Calculated properties

MgNi$_{2}$Ta (#123), (110)-oriented surface, d$_{slab}$ = 4.3 Å / PET-OMat-S (machine-learned potential) / γ$_{surf}$: 1.50 J m⁻²
TiCrN (P4/nmm) / PBEsol+DMFT / maximum dynamically screened moment of a d shell in the paramagnetic state: 0.219 μB / largest instantaneous d-shell magnetic moment: 1.950 μB
Ga$_{2}$InZr$_{2}$ (#127), neutral zirconium self-interstitial, 30-atom host supercell / DFT (LDA) / DOS near E$_{F}$ (about ±0.4 eV): 0.536 states/eV per atom
Ta2V3W (R-3m), neutral V-on-W antisite, 24-atom cell / r2SCAN+D3(BJ)-ATM / DOS near E$_{F}$ (about ±0.4 eV): 0.939 states/eV per atom
TaNbB2 (P4/mmm) / DFT (r2SCAN) / theoretical VBM–CBM gap: 0.00 eV
Zr2NbCN2 (P-3m1), (10-10) surface, 11.1 Å film / PET-OMat-S (machine-learned potential) / γ$_{surf}$: 2.25 J m⁻²
YCuSTe (P21/c), (010) surface, 11.0 Å film / hybrid DFT (HSE06) / theoretical VBM–CBM gap: 1.11 eV
CoNi$_{4}$Pt$_{5}$ (#123), (110)-oriented surface, d$_{slab}$ = 7.6 Å / hybrid DFT (HSE06) / theoretical VBM–CBM gap: 0.00 eV
AgBiTe$_{2}$ (#166), phosphorus replacing tellurium, 1 of 14 replaced / hybrid DFT (HSE06) / DOS near E$_{F}$ (about ±0.4 eV): 0.270 states/eV per atom
β-O$_{7}$Si$_{2}$Y$_{2}$ (#12), molybdenum replacing silicon, 1 of 6 replaced / r2SCAN+rVV10 / total magnetization of the cell: 2 μB / largest local magnetic moment (spin contribution): 1.069 μB
MgNZr$_{3}$ (#63), neutral nitrogen self-interstitial, supercell size: 30 atoms, reference: pure elements / hybrid DFT (HSE06) (remark: doubtful: it includes the strain energy of another functional's geometry) / E$_{f}$: -2.80 eV
Al$_{4}$Mo (#87), (001)-oriented surface, d$_{slab}$ = 10.5 Å / r2SCAN+SOC / DOS near E$_{F}$ (about ±0.2 eV): 0.446 states/eV per atom
TiAgAl2 (P4/mmm), neutral Ti-on-Al antisite, 32-atom cell, from the pure elements / DFT-PBEsol / E$_{f}$: 0.45 eV
Co$_{3}$Fe$_{2}$Mn$_{2}$ (#44), (100)-oriented surface, d$_{slab}$ = 3.6 Å / PBEsol+DMFT / theoretical VBM–CBM gap: 0.00 eV
Ag$_{2}$Mg$_{6}$Pt (#164), (10-10)-oriented surface, d$_{slab}$ = 16.2 Å / r2SCAN+SOC / theoretical VBM–CBM gap: 0.00 eV
In$_{3}$S$_{2}$Se$_{2}$ (#12), (110)-oriented surface, d$_{slab}$ = 14.8 Å / BEEF-vdW (remark: doubtful: it includes the strain energy of another functional's geometry) / γ$_{surf}$: 0.31 J m⁻²
Al$_{6}$Cu$_{2}$RuW (#5), nickel replacing copper (14-fold site), 1 of 6 replaced / DFT-PBEsol / DOS near E$_{F}$ (about ±0.4 eV): 0.480 states/eV per atom
Cl$_{6}$InMgV (#149) / mBEEF (remark: doubtful: it includes the strain energy of another functional's geometry) / formation energy: -1.62 eV per atom
Ca2CuF8 (C2/m) / DFT-PBEsol / compression modulus: 68 GPa
CrGaIrRu (#216) / DFT (r2SCAN) (remark: not the ground state) / average volume per atom: 13.5 Å^3/atom
Ti3TaAl2C2 (P3m1), (11-20) surface, 7.6 Å film / hybrid DFT (HSE06) (remark: doubtful: it includes the strain energy of another functional's geometry) / γ$_{surf}$: 2.82 J m⁻²
Cd$_{6}$Mg$_{3}$S$_{2}$Te$_{8}$Zn (#1) / DFT (r2SCAN) / formation energy: -0.77 eV per atom
Al$_{6}$Mo$_{2}$Sc$_{7}$Ti (#5) / PET-OMAD-S (machine-learned potential) / polycrystalline shear wave velocity: 3.240 km/s / Debye temperature derived from elastic moduli: 409.1 K
CuSbTe (#62), (100)-oriented surface, d$_{slab}$ = 12.8 Å / hybrid DFT (HSE06) / valence band maximum below the vacuum level: 4.57 eV
La$_{2}$LuO$_{6}$Y (#14), neutral vacant yttrium site, 40-atom host supercell / DFT (r2SCAN) / mean outward displacement of first-shell atoms from the defect site: 0.126 Å / largest atomic shift in the host crystal: 0.183 Å
Ba$_{2}$LaORuS$_{5}$ (#107) / HISS (remark: not the ground state; doubtful) / theoretical VBM–CBM gap: 0.73 eV
Pd$_{2}$Sn (#189), neutral vacant palladium site (13-fold site), 27-atom host supercell / hybrid DFT (HSE06) / DOS near E$_{F}$ (about ±0.4 eV): 0.243 states/eV per atom
YHBrI, neutral H vacancy in a sheet, 36-atom cell / r2SCAN+rVV10 (remark: doubtful) / conduction band minimum below the vacuum level: 3.31 eV
GaAlSb2 (Pmn21) / PET-OMat-S (machine-learned potential) / polycrystalline shear modulus in the Voigt-Reuss-Hill approximation: 27.84 GPa / modulus of elasticity (Hill average): 69.38 GPa / Poisson's ratio (Hill): 0.246 / calculated Vickers hardness (empirical relation): 4.204 GPa / isotropic aggregate V$_{P}$: 4.200 km/s / polycrystalline shear wave velocity: 2.438 km/s [experiment: Al0.5Ga0.5Sb (alloy, F-43m): Knoop hardness 335 kgf/mm² (polycrystal)]
Pt$_{2}$Sn$_{5}$ (#166), (10-11)-oriented surface, d$_{slab}$ = 7.8 Å / DFT (r2SCAN) / vacuum work function: 4.32 eV
GePb$_{4}$Te$_{5}$ (#79), (110)-oriented surface, d$_{slab}$ = 7.1 Å / PET-OMat-S (machine-learned potential) / γ$_{surf}$: 0.21 J m⁻²
AgMgZn$_{2}$ (#139), gallium replacing zinc, 1 of 16 replaced / DFT (r2SCAN) / DOS near E$_{F}$ (about ±0.4 eV): 0.261 states/eV per atom